Simulation summary

[LAK ΔSCF on r²SCAN geometries] low-density amorphous InGaZnO4 (5.53 g/cm³), In atom (neighbours O at 2.06, 2.13, 2.14, 2.19 and 2.22 Å; nearest metal Ga at 3.00 Å; 3.96 Å from the defect) at an O vacancy (charge +2; the missing O was bonded to 3 In and 1 Ga; nearest metals In at 1.7 Å, Ga at 2.5 Å, In at 2.5 Å, In at 2.6 Å and Zn at 3.0 Å) (remark: not checked against measurements; a learned potential made the glass; includes a lasting rearrangement of the glass; without the cell's charged background, about 0.2 eV higher per unit of positive charge): In 3d core-level shift (CLS) from the mean In binding energy in the pristine film = 0.19 eV